compound & theory & equilibrium interface separation d$_{eq}$ [Å] \\
\hline
Ag(001) bonded to Mo$_{2}$C(101) & r2SCAN+rVV10 & 1.90 \\